DFT results

Compound & Space group & Functional & Remark & Enthalpy of mixing ΔH$_{mix}$ from the Fm$\bar{3}$m end members Ba$_{2}$TiSnO$_{6}$ and Sr$_{2}$TiSnO$_{6}$ [meV per atom] \\
\hline
BaSrTiSnO6 & F-43m & SevenNet-l3i5 (machine-learned potential) & doubtful: the cell and its end members may not have kept one structure & 5.082 \\